First-principles data

1. CaNbOsGa (F-43m): DFT-HSE06 (remark: without LO-TO splitting) maximum zone-center phonon frequency (no LO-TO splitting) 291 cm^-1
2. SrLaAgCu (F-43m): r2SCAN+SOC volume 27 Å³/atom
3. Ni5Pb (R32): DFT-HSE06 electronic DOS in a window of about ±0.2 eV centered on the Fermi energy 0.316 states/eV per atom, DOS spin polarization near E_F -15.23 %, maximum atom-resolved spin moment 0.932 Bohr magnetons
4. LuZrPSe (R3m): SCAN+rVV10 electronic DOS in a window of about ±0.2 eV centered on the Fermi energy 0.271 states/eV per atom, average Fermi velocity 3.476 10⁵ m/s